Computed values

conversion of adsorbed Al(CH3)2 and adsorbed RuF5 into adsorbed Al(CH3)2F and adsorbed RuF4 on Al/Ru-terminated RuAl(110) by rev-vdW-DF2 => Ru-F distance in the transition state (breaking bond) 2.18 Å, Al-F distance in the transition state (forming bond) 3.40 Å, magnitude of the transition state's imaginary frequency (rigid slab) 105 cm-1, net Bader charge on the adsorbate in the transition state -1.36 e, zero-point correction to the forward barrier 0.01 eV
ALD surface step RuF5* + Al* → RuF4* + AlF* on Ru(0001) with 13.8 nm⁻² of preadsorbed Al, lateral cell area: 1.02 nm² by rev-vdW-DF2 (remark: the barrier may be too high, as the path starts above the reactants' lowest state; further bonds break past the saddle) => Ru-F distance in the transition state (breaking bond) 2.18 Å, F-Al distance in the transition state (forming bond) 2.77 Å, magnitude of the transition state's imaginary frequency (rigid slab) 54 cm-1, net Bader charge on the adsorbate in the transition state -2.79 e, zero-point correction to the forward barrier -0.03 eV
the reaction RuF* → Ru* + F* on Ru/Si-terminated CsCl-type RuSi(110) precovered with 4.1 F per nm², 0.97 nm² cell by rev-vdW-DF2 (remark: the surface itself rearranges) => Ru-F distance in the transition state (breaking bond) 2.01 Å, magnitude of the transition state's imaginary frequency (rigid slab) 121 cm-1, net Bader charge on the adsorbate in the transition state -0.82 e, zero-point correction to the forward barrier -0.01 eV